(110)-oriented CsSc3Au2Te6 surface (space group C2/m), 12.0 Å thin film / optB88-vdW (remark: doubtful: it includes the strain energy of another functional's geometry) / surface energy per unit area 0.43 J m-2
(100)-oriented PdNiGeSi surface (space group Pmn21), 7.0 Å thin film / GGA-PBE / surface energy per unit area 1.30 J m-2
(001)-oriented Fe2Si surface (space group I4/mmm), 13.2 Å thin film / WC (remark: doubtful: it includes the strain energy of another functional's geometry) / surface energy per unit area 3.04 J m-2
(100)-oriented α-MoSi2 surface (space group I4/mmm), 8.0 Å thin film / SevenNet-l3i5 (machine-learned potential) / surface energy per unit area 2.21 J m-2
rock-salt RbCl (space group Fm-3m), (001) surface, 13.4 Å film / MS2 (remark: doubtful: it includes the strain energy of another functional's geometry) / surface energy per unit area 0.12 J m-2
FeCoNi (space group Imm2), (100) surface, 6.0 Å film / DFT-LDA / surface energy per unit area 3.00 J m-2
(110)-oriented anatase-type IrO2 surface, 6.8 Å thin film / GGA-PBEsol / surface energy per unit area 1.72 J m-2
gray antimony (Sb), (11-20) surface, 10.9 Å thin film / GGA-PBEsol (remark: doubtful: it includes the strain energy of another functional's geometry) / surface energy per unit area 0.48 J m-2
(110)-oriented Li2AgSn surface (space group Fm-3m), 8.9 Å thin film / revPBE (remark: doubtful: it includes the strain energy of another functional's geometry) / surface energy per unit area 0.33 J m-2
(11-20)-oriented YSc2AlN4 surface (space group R3m), 4.8 Å thin film / GGA-PBE / surface energy per unit area 2.18 J m-2
RhCoAs (space group Pnma), (010) surface, 5.7 Å film / GGA-PBE / surface energy per unit area 1.48 J m-2
(10-10)-oriented HfN surface (space group P63/mmc), 5.4 Å thin film / CHGNet 0.3.0 (machine-learned potential) / surface energy per unit area 1.01 J m-2